First-principles data

According to PBEsol, Bi2YS4I (space group C2/m, No. 12) has an E_form of -1.0 eV per atom.
According to PBEsol, SbBPAs (space group R3m, No. 160) has an E_form of 0.0 eV per atom.
As measured, Zn2SiO4 (R-3) has a formation enthalpy of -1636.7 kJ/mol (298 K). At the MACE-MPA-0 (machine-learned potential) level, Zn2SiO4 (space group I4/mmm, No. 139) shows an E_form of -1.7 eV per atom.
According to r2SCAN+D3(BJ), Mo3S2Se4 (space group P3m1, No. 156) has an E_form of -0.8 eV per atom.
According to vdW-DF3-opt1, Hf4Ru5In (space group P4/mmm, No. 123) has an E_form of -0.7 eV per atom.
At the r2SCAN level, Sr4Sb2O (space group I4mm, No. 107) shows an E_form of -1.8 eV per atom.
At the PBEsol level, Ti6Y2N (space group P-3m1, No. 164) shows an E_form of -0.3 eV per atom.
At the PBEsol level, Ba3InO4F (space group I4/mcm, No. 140) shows an E_form of -2.6 eV per atom.